Simulation summary

r2SCAN+rVV10 gives orthorhombic TiCu₂K₂Te₄ (#21) a me* along a of 0.62 m₀, an electron mass parallel to the c-axis of 0.86 m₀ and an electron effective mass along b of 1.9 m₀.
r2SCAN gives SrVHTeO6 (P21/c) a formation energy from the elements of -2.16 eV atom⁻¹.